DFT results

r2SCAN meta-GGA gives B substituting for C (site 4 of 5) in GeC (P3m1) (site fraction 1/20) a theoretical widest gap near the Fermi level of 1.812 eV and a theoretical gap between filled and empty levels of 0.000 eV. r2SCAN meta-GGA gives an isolated sheet of In2TeS (remark: doubtful) an ionization energy of 5.86 eV. In the lab, Ru (P63/mmc) shows a work function of 5.52 eV ((001) face). DFT (PBEsol) gives a (001) slab of face-centered cubic Ru (13.2-Å-thick slab) a work function of 5.00 eV. HSE06 hybrid DFT predicts that a sheet of SiGe3H has an electron affinity of 3.60 eV.